Simulation summary

| compound | symmetry | functional | result |
|---|---|---|---|
| Rb3Ca2NbO6 | C2/m | HSEsol | calculated smallest valence-to-conduction band separation at the same k-point 5.04 eV; crystallographic density Dx 4.70 g/cc; energy relative to competing phases 49 meV/atom |
| PbF3 | P2/c | HSE06+D3 | calculated smallest valence-to-conduction band separation at the same k-point 3.57 eV; calculated band-gap energy (incl. SOC) 3.38 eV; crystallographic density Dx 7.86 g/cc; energy relative to competing phases 7 meV/atom |